Computed values

Calculations on AuSb2Xe2F12 (space group P-1, triclinic) with r2SCAN+rVV10 yield a net spin moment of 0.00 μB/atom.
With DFT (r2SCAN), we obtain for Sc5Co2Ag (space group I4/mcm) a net spin moment of 0.03 μB/atom.
With DFT (r2SCAN), we obtain for Pd5NiS (space group P4/mmm, tetragonal) a net spin moment of 0.00 μB/atom.
Calculations on MnPd2 (space group C2/m) with DFT (r2SCAN) yield a net spin moment of 0.00 μB/atom.